Computed values

Task: estimate the r2SCAN meta-GGA result for ScCoGa5 (space group P4/mmm, tetragonal).
Answer: field gradient Vzz (Sc) -0.65 ×10²¹ V/m², field gradient's asymmetry (Sc) 0.00, quadrupole coupling size (Sc) 3.44 MHz and highest NQR line (Sc) 0.737 MHz

Task: estimate the r2SCAN+rVV10 result for Sb2AsS2 (space group C2/m).
Answer: mean Bader charge (Sb) 0.99 e, mean Bader charge (As) -0.25 e and mean Bader charge (S) -0.87 e

Q: What does r2SCAN meta-GGA give for CsCd(SCN)3 (space group P21/c)?
A: The distance to the next valence band is 0.00 eV.

Task: estimate the r2SCAN+U result for Co3TeO6 (space group C2/c, monoclinic).
Answer: mean Bader basin volume (Co) 9.9 Å³, mean Bader basin volume (Te) 8.6 Å³ and mean Bader basin volume (O) 12.4 Å³

Task: estimate the r2SCAN+rVV10 result for Pt2SnSe6 (space group C2/m).
Answer: mean Bader charge (Pt) 0.19 e, mean Bader charge (Sn) 1.34 e and mean Bader charge (Se) -0.28 e

Task: estimate the r2SCAN+rVV10 result for Na2CeGeSe4 (space group P2/m, monoclinic).
Answer: distance to the next valence band 0.82 eV

Task: estimate the r2SCAN shifted to the HSE06 gap result for CsTc(SO4)2 (space group P-3).
Answer: refractive index at 589 nm (across c) 1.76 and refractive index at 589 nm (along c) 1.70

Q: What does r2SCAN meta-GGA give for Sr2Sc2(B2O5)(BO3)2 (space group P-1, triclinic)?
A: The hole mass (at 15° from a) is 2.4 m_e, the hole mass (at 24° from the normal to the ac plane) is 4.7 m_e and the hole mass (at 7° from the normal to the ab plane) is 48 m_e.

Task: estimate the r2SCAN+rVV10 shifted to the HSE06 gap result for Fr2IBr (space group R-3m, rhombohedral).
Answer: onset of direct absorption at 1 per μm 4.64 eV, calculated onset above band gap 0.04 eV, onset of direct absorption at 10 per μm 5.49 eV, direct absorption at 589 nm 0.00 per μm and efficiency of an ideal solar cell 0.5 μm thick by direct absorption 0.0 %

Q: What does r2SCAN meta-GGA give for Rb4CmF10 (space group P-1, triclinic)?
A: The energy above hull is 21 meV/atom, the cohesive energy is 3.84 eV/atom, the density is 4.37 g/cm³ and the formation energy with spin-orbit coupling is -2.827 eV/atom.

Task: estimate the r2SCAN meta-GGA result for Pd3Pt2Zn2 (space group C2/m, monoclinic).
Answer: electrons per atom (filled shells, Pd 4d) 9.4, band centre from the Fermi level (filled shells, Pd 4d) -2.61 eV, electrons per atom (filled shells, Pt 5d) 9.2, band centre from the Fermi level (filled shells, Pt 5d) -2.93 eV, electrons per atom (filled shells, Zn 3d) 10 and band centre from the Fermi level (filled shells, Zn 3d) -7.17 eV

Q: What does r2SCAN meta-GGA give for Ta4Rh5Ga (space group Pmmm, orthorhombic)?
A: The reflectance (450 nm) is 54 %, the reflectance (550 nm) is 55 %, the reflectance (633 nm) is 56 % and the reflectance (650 nm) is 56 %.

Task: estimate the r2SCAN shifted to the HSE06 gap result for EuAl2Si2O8 (space group P-3, trigonal).
Answer: refractive index at 589 nm (across c) 1.57 and refractive index at 589 nm (along c) 1.58

Q: What does r2SCAN meta-GGA give for Pd12Zn3As (space group P4/mmm)?
A: The plasma frequency is 3.83 eV, the rms Fermi velocity is 3.08 ×10⁵ m/s, the resistivity times mean free path is 12.6 ×10⁻¹⁶ Ω m², the lowest plasma frequency is 3.06 eV, the highest plasma frequency is 4.16 eV and the resistivity times mean free path along best axis is 10.6 ×10⁻¹⁶ Ω m².

Q: What does r2SCAN meta-GGA give for Dy3Rh3Ga8 (space group Immm, orthorhombic)?
A: The interband ε2 (0.5 eV) is 51, the interband ε2 (0.75 eV) is 44, the interband ε2 (1 eV) is 36, the interband ε2 (1.25 eV) is 25, the interband ε2 (1.5 eV) is 22 and the interband ε2 (2 eV) is 21.

Q: What does r2SCAN meta-GGA give for Zr3InS (space group Cmcm)?
A: The reflectance (450 nm) is 48 %, the reflectance (550 nm) is 50 %, the reflectance (633 nm) is 52 % and the reflectance (650 nm) is 52 %.

Task: estimate the r2SCAN meta-GGA result for Ba2AlIrO6 (space group Fm-3m, cubic).
Answer: magnetisation 0.19 T and spin polarisation at Fermi level -100 %

Task: estimate the r2SCAN meta-GGA result for ScZnGa (space group P63mc, hexagonal).
Answer: states at the Fermi level 0.15 per eV per atom

Task: estimate the r2SCAN+rVV10 result for BaSrSiSe4 (space group P21/m, monoclinic).
Answer: mean electron effective mass 0.57 m_e

Task: estimate the HSE06 hybrid DFT result for YZnSbO (space group P4/nmm, tetragonal).
Answer: calculated least direct gap 1.20 eV, calculated band gap with spin-orbit coupling 0.64 eV and calculated least direct gap with spin-orbit coupling 0.97 eV

Task: estimate the r2SCAN meta-GGA result for La3Zn11 (space group Immm, orthorhombic).
Answer: electrons per atom (filled shells, La 5d) 3.1, band centre from the Fermi level (filled shells, La 5d) -2.11 eV, electrons per atom (filled shells, La 4f) 0.2, band centre from the Fermi level (filled shells, La 4f) -1.38 eV, electrons per atom (filled shells, Zn 3d) 10 and band centre from the Fermi level (filled shells, Zn 3d) -7.39 eV

Task: estimate the r2SCAN meta-GGA result for Y2Pt2Cu (space group Immm, orthorhombic).
Answer: states at Fermi level with spin-orbit coupling 0.45 per eV per atom and cohesive energy with spin-orbit coupling 5.48 eV/atom

Task: estimate the r2SCAN+rVV10 result for Sb-121 Mossbauer data on SbAs3Te6 (space group P21/m, monoclinic).
Answer: isomer shift against InSb (Sb) -5.27 mm/s, quadrupole coupling (Sb) -3.57 mm/s, field gradient Vzz (Sb) 8.15 ×10²¹ V/m² and field gradient's asymmetry (Sb) 0.86

Q: What does r2SCAN meta-GGA give for ScZr3Al2 (space group Pnma, orthorhombic)?
A: The resistivity times mean free path along worst axis is 52.7 ×10⁻¹⁶ Ω m².